First-principles data

Task: estimate the DFT (PBE) result for spinel CdCr2O4 (Fd-3m) (remark: in its own antiferromagnetic order).
Answer: net magnetic moment μ 0.0 μB per atom

Task: estimate the DFT (PBEsol) result for spinel zinc iron oxide (Fd$\bar{3}$m).
Answer: net magnetic moment μ 0.3 μB per atom